{"compound": "gaseous Se(NEt2)(OH)", "system": "name: (diethylamido)(hydroxo)selenium", "method": "binary-encounter-Bethe (BEB) theory on Hartree-Fock orbitals with an ωB97M-V threshold", "remark": "not checked against measurements", "total electron-impact ionization cross section at 70 eV [Å²]": 18.1, "total electron-impact ionization cross section at 100 eV [Å²]": 17.7, "total electron-impact ionization cross section at 200 eV [Å²]": 14.1, "total electron-impact ionization cross section at 500 eV [Å²]": 8.32, "total electron-impact ionization cross section at 1000 eV [Å²]": 5.04}
{"compound": "gaseous SbCl2(NiPr2)", "system": "name: dichloro(diisopropylamido)antimony", "method": "binary-encounter-Bethe (BEB) theory on Hartree-Fock orbitals with an ωB97M-V threshold", "remark": "not checked against measurements", "total electron-impact ionization cross section at 70 eV [Å²]": 27.6, "total electron-impact ionization cross section at 100 eV [Å²]": 26.7, "total electron-impact ionization cross section at 200 eV [Å²]": 21.0, "total electron-impact ionization cross section at 500 eV [Å²]": 12.2, "total electron-impact ionization cross section at 1000 eV [Å²]": 7.33}
{"compound": "gaseous AuCl(CNMe)", "system": "name: chloro(methyl isocyanide)gold", "method": "binary-encounter-Bethe (BEB) theory on G0W0 levels//ωB97X-D3(BJ)", "remark": "not checked against measurements", "total electron-impact ionization cross section at 70 eV [Å²]": 16.9, "total electron-impact ionization cross section at 100 eV [Å²]": 16.5, "total electron-impact ionization cross section at 200 eV [Å²]": 13.2, "total electron-impact ionization cross section at 500 eV [Å²]": 7.84, "total electron-impact ionization cross section at 1000 eV [Å²]": 4.77}
{"compound": "gaseous FeH2(CO)4", "system": "name: tetracarbonyldihydridoiron", "method": "binary-encounter-Bethe (BEB) theory on G0W0 levels//ωB97X-D3(BJ)", "remark": "not checked against measurements", "total electron-impact ionization cross section at 70 eV [Å²]": 15.7, "total electron-impact ionization cross section at 100 eV [Å²]": 16.2, "total electron-impact ionization cross section at 200 eV [Å²]": 14.2, "total electron-impact ionization cross section at 500 eV [Å²]": 9.14, "total electron-impact ionization cross section at 1000 eV [Å²]": 5.75}
{"compound": "gaseous SiH2F", "system": "name: fluorosilyl radical", "method": "binary-encounter-Bethe (BEB) theory on G0W0 levels//ωB97X-D3(BJ)", "remark": "not checked against measurements", "total electron-impact ionization cross section at 70 eV [Å²]": 4.92, "total electron-impact ionization cross section at 100 eV [Å²]": 4.85, "total electron-impact ionization cross section at 200 eV [Å²]": 3.95, "total electron-impact ionization cross section at 500 eV [Å²]": 2.38, "total electron-impact ionization cross section at 1000 eV [Å²]": 1.46}
{"compound": "gaseous TeBr2", "system": "name: tellurium dibromide", "method": "binary-encounter-Bethe (BEB) theory on G0W0 levels//ωB97X-D3(BJ)", "remark": "not checked against measurements", "total electron-impact ionization cross section at 70 eV [Å²]": 13.9, "total electron-impact ionization cross section at 100 eV [Å²]": 12.8, "total electron-impact ionization cross section at 200 eV [Å²]": 9.29, "total electron-impact ionization cross section at 500 eV [Å²]": 5.09, "total electron-impact ionization cross section at 1000 eV [Å²]": 3.00}
{"compound": "gaseous GaCpMe2", "system": "name: (cyclopentadienyl)dimethylgallium", "method": "binary-encounter-Bethe (BEB) theory on G0W0 levels//ωB97X-D3(BJ)", "remark": "not checked against measurements", "total electron-impact ionization cross section at 70 eV [Å²]": 22.3, "total electron-impact ionization cross section at 100 eV [Å²]": 21.5, "total electron-impact ionization cross section at 200 eV [Å²]": 17.1, "total electron-impact ionization cross section at 500 eV [Å²]": 10.2, "total electron-impact ionization cross section at 1000 eV [Å²]": 6.24}
{"compound": "gaseous AlPhCl2", "system": "name: dichloro(phenyl)aluminium", "method": "binary-encounter-Bethe (BEB) theory on G0W0 levels//ωB97X-D3(BJ)", "remark": "not checked against measurements", "total electron-impact ionization cross section at 70 eV [Å²]": 23.2, "total electron-impact ionization cross section at 100 eV [Å²]": 22.2, "total electron-impact ionization cross section at 200 eV [Å²]": 17.2, "total electron-impact ionization cross section at 500 eV [Å²]": 9.88, "total electron-impact ionization cross section at 1000 eV [Å²]": 5.94}
{"compound": "gaseous SeMe(NHtBu)", "system": "name: (tert-butylamido)(methyl)selenium", "method": "binary-encounter-Bethe (BEB) theory on G0W0 levels//ωB97X-D3(BJ)", "remark": "not checked against measurements", "total electron-impact ionization cross section at 70 eV [Å²]": 22.3, "total electron-impact ionization cross section at 100 eV [Å²]": 21.4, "total electron-impact ionization cross section at 200 eV [Å²]": 16.6, "total electron-impact ionization cross section at 500 eV [Å²]": 9.55, "total electron-impact ionization cross section at 1000 eV [Å²]": 5.74}
{"compound": "gaseous TeCl(OSiMe3)", "system": "name: chloro(trimethylsiloxo)tellurium", "method": "binary-encounter-Bethe (BEB) theory on G0W0 levels//ωB97X-D3(BJ)", "remark": "not checked against measurements", "total electron-impact ionization cross section at 70 eV [Å²]": 23.1, "total electron-impact ionization cross section at 100 eV [Å²]": 22.0, "total electron-impact ionization cross section at 200 eV [Å²]": 17.0, "total electron-impact ionization cross section at 500 eV [Å²]": 9.72, "total electron-impact ionization cross section at 1000 eV [Å²]": 5.83}
{"compound": "gaseous H2NO", "system": "name: aminoxyl radical", "method": "binary-encounter-Bethe (BEB) theory on G0W0 levels//ωB97X-D3(BJ)", "remark": "not checked against measurements", "total electron-impact ionization cross section at 70 eV [Å²]": 4.29, "total electron-impact ionization cross section at 100 eV [Å²]": 4.37, "total electron-impact ionization cross section at 200 eV [Å²]": 3.70, "total electron-impact ionization cross section at 500 eV [Å²]": 2.29, "total electron-impact ionization cross section at 1000 eV [Å²]": 1.42}
{"compound": "gaseous AsMe2(NHtBu)", "system": "name: (tert-butylamino)dimethylarsine", "method": "binary-encounter-Bethe (BEB) theory on Hartree-Fock orbitals with an ωB97M-V threshold", "remark": "not checked against measurements", "total electron-impact ionization cross section at 70 eV [Å²]": 22.7, "total electron-impact ionization cross section at 100 eV [Å²]": 22.0, "total electron-impact ionization cross section at 200 eV [Å²]": 17.2, "total electron-impact ionization cross section at 500 eV [Å²]": 9.99, "total electron-impact ionization cross section at 1000 eV [Å²]": 6.02}